Simulation summary

Fe3In4RuSc4 [Imm2]
functional: r2SCAN
remark: doubtful: the cell isn't fully relaxed
density of states within about 0.4 eV of the Fermi level: 0.548 states/eV per atom
spin polarisation near the Fermi level: -40.16 %
largest spin moment on one atom: 2.616 μB
energy of mixing from ScRuIn and ScFeIn in the I4mm structure: 5.420 meV/atom

BaCdSn [Cmcm]
functional: LDA
density of states within about 0.4 eV of the Fermi level: 0.325 states/eV per atom

Ca2Cu2SbAs [Imma]
functional: LDA
density of states within about 0.4 eV of the Fermi level: 0.152 states/eV per atom
energy of mixing from CaCuAs and CaCuSb in the P4/nmm structure: 12.31 meV/atom

GaHfPd [P-6m2]
functional: SCAN+rVV10
density of states within about 0.4 eV of the Fermi level: 0.624 states/eV per atom

CaLaPdZn2 [C2]
functional: AM05
density of states within about 0.4 eV of the Fermi level: 0.626 states/eV per atom
energy of mixing from Ca2PdZn2 and La2PdZn2 in the Immm structure: 13.48 meV/atom

Al3CoNiTi [I4/mmm]
functional: PBEsol
density of states within about 0.4 eV of the Fermi level: 0.671 states/eV per atom
spin polarisation near the Fermi level: -2.46 %
shear modulus (Hill average): 80.50 GPa
Young's modulus (Hill average): 205.3 GPa
highest zone-centre vibration of the computed cell: 373.5 cm⁻¹
largest spin moment on one atom: 0.315 μB

Ta2NbV2 [Amm2]
functional: HSE12
remark: doubtful: it relaxed to a cell whose proportions differ from the given one's by over 8%
density of states within about 0.4 eV of the Fermi level: 0.961 states/eV per atom
energy of mixing from Ta3V2 and Nb3V2 in the I4/mmm structure: 1.362 meV/atom

As2CrHf [P-3m1], (0001)-plane biaxial strain: +1%
functional: LDA
density of states within about 0.4 eV of the Fermi level: 0.561 states/eV per atom
largest spin moment on one atom: 2.641 μB

Pt5Se6Te4 [P3m1], under uniaxial strain of +2.25% in the [11-20] direction
functional: vdW-DF3-opt2
density of states within about 0.4 eV of the Fermi level: 0.345 states/eV per atom

AuV [P2/m]
functional: r2SCAN
remark: doubtful: the cells may differ in a second way, such as a distortion that only some of them made, so their differences needn't come from the stated change
density of states within about 0.4 eV of the Fermi level: 0.990 states/eV per atom
highest zone-centre vibration of the computed cell: 251.9 cm⁻¹

Nb2Ti6VZn3 [Cmmm], ε_biax = +2.4% in the (001) plane, all other strains zero
functional: HSE06
density of states within about 0.4 eV of the Fermi level: 0.996 states/eV per atom
energy relative to the unstrained cell: 15.80 meV/atom
mean in-plane stress, positive in tension: 6.137 GPa

AgAuIn2Zr8 [C2/m]
functional: optB86b-vdW
density of states within about 0.4 eV of the Fermi level: 0.953 states/eV per atom

Ag3AuV [Cmcm]
functional: r2SCAN
remark: not the ground state; doubtful
density of states within about 0.4 eV of the Fermi level: 0.689 states/eV per atom
highest zone-centre vibration of the computed cell: 223.2 cm⁻¹
energy of mixing from VAu4 and VAg4 in the I4/mmm structure: 16.32 meV/atom

Ag4V [C2/m]
functional: r2SCAN
density of states within about 0.4 eV of the Fermi level: 0.466 states/eV per atom
shear modulus (Hill average): 38.73 GPa
Young's modulus (Hill average): 103.4 GPa
highest zone-centre vibration of the computed cell: 194.4 cm⁻¹
largest spin moment on one atom: 2.735 μB
Poisson's ratio (Hill average): 0.335

Co6Sn3TiV2 [Immm], P = 4 GPa
functional: LDA
density of states within about 0.4 eV of the Fermi level: 1.140 states/eV per atom
spin polarisation near the Fermi level: 2.02 %
largest spin moment on one atom: 0.868 μB

CGe9Si2 [P3m1]
functional: HSE06
density of states within about 0.4 eV of the Fermi level: 0.051 states/eV per atom